Simulation summary

monoclinic RuOsP4 (P2/m), (110) facet, 7.5-Å-thick slab | BLYP | work function 4.66 eV